First-principles data

Sr3ZnN in Pm-3m, No. 221 by HSE06 → calculated energy band gap 0.00 eV
YLu3Zr2P6 in Amm2, No. 38, +0.75% biaxial strain parallel to (010) by PBEsol → cell volume per atom 19.8 A^3/atom
CuNiGe3O8 in Cm, No. 8 by PET-OMat-S (machine-learned potential) → lowest optical phonon frequency at Γ (imaginary shown as negative) 137.4 cm⁻¹
TaNb7Mo4 in I4/mmm by SevenNet-l3i5 (machine-learned potential) → cell volume per atom 17.4 A^3/atom
CaPb2SnTe4 in P4/mmm, No. 123, +2.4% biaxial strain parallel to (001) by MACE-MPA-0 (machine-learned potential) → energy relative to the unstrained structure 11.12 meV per atom, mean in-plane stress σ∥ (positive = tensile) 2.051 GPa
Ca2PdPtGa4Sn2 in Amm2, No. 38 by PET-OMat-S (machine-learned potential) → ΔHf -0.58 eV per atom
VH4O2Cl2 in C2/m, No. 12 by PBEsol (remark: not the ground state) → length of lattice vector a 7.313 Å, unit-cell edge length b 8.610 Å, c-axis length 3.600 Å, mass per unit volume 2.361 g cm⁻³, average nearest-neighbor distance 1.369 Å, conventional-cell β 101.6 °
BeTlAlSe4 in I-4, No. 82 by PET-OMAD-S (machine-learned potential) → ΔHf -0.56 eV per atom
TiNbMoCu in F-43m, -0.5% biaxial strain in the (001) plane by PET-MAD-S 1.6 (machine-learned potential) (remark: without LO-TO splitting) → highest Γ-point phonon frequency 238 cm⁻¹
SrRhO6I in P312, No. 149 by BLYP → me* 1.63 m0
Cu2Ag5 in C2/m, No. 12 by r²SCAN+rVV10 → cell volume per atom 15.4 A^3/atom
Sr2RuRhSi2 in P-4m2 by PET-MAD-S 1.6 (machine-learned potential) → C44 32.10 GPa, ν_VRH 0.174, speed of sound (longitudinal, polycrystalline) 4.570 km/s, speed of sound (shear waves, polycrystal) 2.870 km/s, Debye temperature from elastic wave velocities 330.7 K
SnPtO4 in I4_1md, No. 109 by SG4 → cell volume per atom 11.5 A^3/atom
Sn3TeS2Se3 in P3m1 by rVV10 → lowest optical phonon frequency at Γ (imaginary shown as negative) 18.04 cm⁻¹
B3N2P in Imm2, No. 44, -1.5% biaxial strain parallel to (100) by HSE06 → calculated direct band gap 1.753 eV
CaMgZn2Al in I-4m2, No. 119 by HSE06 → cell volume per atom 21.2 A^3/atom
orthorhombic SiS2, -1.5% axial strain in the [010] direction by SevenNet-l3i5+D3(BJ) (machine-learned potential) → energy relative to the unstrained structure 0.173 meV per atom, axial stress under uniaxial loading (tensile positive) -0.157 GPa
HfTa2Pt2S10 in C2/m, No. 12, -1.5% biaxial strain parallel to (100) by r²SCAN+D3(BJ) → density of states within about 0.4 eV of the Fermi energy 0.273 states/eV per atom, energy relative to the unstrained structure 3.624 meV per atom, mean in-plane stress σ∥ (positive = tensile) -1.936 GPa
C4SiGe5 in Cm by r2SCAN (remark: without LO-TO splitting) → highest Γ-point phonon frequency 915 cm⁻¹
K4HClBr2 in P2/m, +0.75% biaxial strain in the (001) plane by TM → calculated energy band gap 3.76 eV
SeAsPO6F2 in P3 by r²SCAN+D3(BJ) → ΔHf -1.54 eV per atom
Au3Ag2 in C2/m, No. 12, -1.2% biaxial strain parallel to (001) by SevenNet-l3i5 (machine-learned potential) (remark: without LO-TO splitting) → highest Γ-point phonon frequency 143 cm⁻¹
RuAuF6 in R-3, No. 148 by vdW-DF-C09 (remark: not the ground state; doubtful: it includes the strain energy of another functional's geometry) → ΔHf -1.49 eV per atom
BaSrAgAuO4 in P-1, No. 2 by OFR2 (remark: doubtful) → orientationally averaged effective hole mass (harmonic average) 1.539 m0